Simulation summary

crystal  symmetry  system  functional  remark  result
YCuF6  R-3, #148  Ag-on-Cu substitution, 1 in every 4 substituted  PBEsol  -  net μ_spin per cell 4 μB; max. atomic spin moment m_s 1.159 μB
NbMo3S3Se5  Cm, #8  N-on-S substitution (next to 2 Mo and 1 Nb), 1 in every 6 substituted  rVV10  doubtful: it relaxed to a cell whose proportions differ from the given one's by over 8%  energy of substitution 1.60 eV
MgCd3Hg2S6  Cm, #8  Au-on-Hg substitution (site 1 of 2), 1 in every 6 substituted  LDA  doubtful: the moment doesn't fit the electron count, so bands are partly filled on this k-mesh  calculated maximum gap around the Fermi energy 0.489 eV; calculated gap between the highest occupied and lowest unoccupied levels 0.000 eV
MoSSe  Pnnm, #58  -  r2SCAN+D3(BJ)  doubtful  electron effective mass 0.59 m_0
BaSrGe3  C2/c  Al substituting for Ge (site 2 of 3), 1 in 18  rev-vdW-DF2  -  DOS near E_F (about ±0.4 eV) 0.449 states/eV per atom
Ag2In (010) surface  Pnma, #62  6.3 Å thick film  MS1  -  work function 4.00 eV
ZrMoTe4  Cm  -  rev-vdW-DF2  doubtful: it includes the strain energy of another functional's geometry  E_f -0.43 eV/atom
Hf2NbSb  P4/mmm, #123  -  MACE-MPA-0 (machine-learned potential)  -  shear modulus (VRH average) 61.50 GPa; E_Hill 159.3 GPa; elastic tensor component C11 201.6 GPa; elastic tensor component C12 102.7 GPa; elastic tensor component C13 78.73 GPa; elastic tensor component C33 242.5 GPa
ZrCuSiP  P4/nmm, #129  Zn-on-Cu substitution, 1 in every 8 substituted  SevenNet-l3i5 (machine-learned potential)  -  energy of substitution 0.56 eV
Nb5VW4 (110) surface  P4/mmm, #123  9.0 Å thick film  r2SCAN  -  average distance from each atom to its closest neighbor 2.685 Å; slab thickness between the outermost nuclei 6.814 Å; shortest interatomic distance 2.561 Å
Sr2AuCu  P21/m  (100) surface, 11.5 Å film  r2SCAN  -  surface energy 0.57 J/m^2
RbZnP  P6_3/mmc, #194  -  HSE06  -  volume 26.6 Å3/atom
Zr3S5Te  -  P-on-S substitution (site 1 of 2) in a sheet, 1 in every 20 substituted  optB88-vdW  doubtful  work function 6.27 eV
Ag3In2GaSe6  C2, #5  neutral In on the Ag site (site 1 of 4), 24-site supercell  LDA  -  calculated maximum gap around the Fermi energy 0.255 eV; calculated gap between the highest occupied and lowest unoccupied levels 0.255 eV
CoNi2Cu2Al5  P4mm, #99  -  PBEsol  -  compression modulus 157 GPa
LaAuCuGa2 (110) surface  P4/nmm, #129  8.7 Å thick film  HSE06  -  calculated bandgap 0.00 eV
SrMn2SiGe  Cmcm, #63  -  SevenNet-l3i5 (machine-learned potential)  doubtful: it relaxed to a cell whose proportions differ from the given one's by over 8%  E_f -0.35 eV/atom
VCr5  Cmmm, #65  -  PBEsol  -  volume 11.4 Å3/atom
ScGe2TaO8  I-4m2, #119  neutral Ge vacancy (site 1 of 2), 24-site supercell  r2SCAN  -  net μ_spin per cell 4 μB
dipotassium disulfide (KS)  P-62m, #189  P-on-S substitution (site 1 of 2), 1 in every 18 substituted  LDA  doubtful: it includes the strain energy of another functional's geometry  energy of substitution 2.12 eV
YPt2Si  Pnma, #62  -  HSE06  -  calculated bandgap 0.00 eV
Hf2S3 (010) surface  C2/m, #12  5.3 Å thick film  HSE06  doubtful: it includes the strain energy of another functional's geometry  surface energy 0.62 J/m^2
AgAl  Fd-3m, #227  -  HISS  -  DOS near E_F (about ±0.2 eV) 0.241 states/eV per atom
La2NiAgZn (001) surface  P2_1/m, #11  6.9 Å thick film  r2SCAN  -  work function 2.88 eV